First-principles data

HSE06 on r2SCAN geometries predicts that Ga on Zn's site at the intrinsic stacking fault on (111) in ZnSe in F-43m (charge +1) (remark: not checked against measurements) has a segregation energy (on the site nearest the fault plane, negative if bound, from the side of the polar fault on which the guest's energy is lower) of 0.005 eV and a segregation energy (on the lowest site near the fault, negative if bound, from the side of the polar fault on which the guest's energy is lower) of -0.005 eV.